Computed values

formula & space group & experiment & method & remark & result \\
\hline
Ni$_3$IrTi$_4$ & P4/mmm & - & WC & - & DOS within ~0.2 eV of E$_F$ 1.267 states/eV per atom \\
CrAgSeTe & R3m & - & DFT-LDA & - & net spin moment 0.75 μB per atom \\
MnPdCoFe & Pmmm & - & SevenNet-0 (machine-learned potential) & doubtful: it relaxed to a cell whose proportions differ from the given one's by over 8% & min. optical phonon freq. at Γ (imag. as negative) 57.79 cm⁻¹ \\
α-germanium & - & shear modulus = 52 GPa (diamond cubic, 300 K, square root of c44(c11-c12)/2 from single-crystal constants), Young's modulus = 131.1 GPa (298 K), C11 = 128.8 GPa (300 K), C12 = 48 GPa (diamond), C44 = 68.3 GPa (diamond, 298 K, ultrasound) & DFT-LDA & - & polycrystalline shear modulus in the Voigt-Reuss-Hill approximation 55.04 GPa; aggregate Young's modulus Y (VRH) 131.9 GPa; stiffness matrix element C11 127.6 GPa; stiffness matrix element C12 45.28 GPa; stiffness matrix element C44 66.87 GPa \\